Calculated properties

HISS predicts that Al1 As1 S1 Zn1 [R3m, #160] has a calculated electronic band gap at the HISS level of 2.69 eV and a calculated smallest vertical gap relative to the band gap E$_{g}$, both from HISS of 0.00 eV.